[r²SCAN+rVV10] clean RuAl(110) slab, surface Al atom (bonded to 6 Ru and 4 Al, and to Cl of the adsorbate; level with the adsorbate-free surface's top heavy atom) beside reacted TiCl4 (split into Cl3Ti (on Al and Ru) and Cl (on Al and Ru)), areal coverage of 1.00 per square nanometer (remark: other products may be lower): shortest bond length Al-Ru = 2.52 Å, longest bond length Al-Ru = 2.69 Å, shortest bond length Al-Al = 2.93 Å, longest bond length Al-Al = 2.99 Å, bond length Al-Cl (to the adsorbate) = 2.41 Å